Computed values

V₃Co (Pm3̄n) (uniaxial [001] strain of -2%) was studied in MEAM (force field), where its strain energy per atom equals 2.627 meV/atom and its longitudinal stress in uniaxial tension (+) or compression (−) equals -3.271 GPa.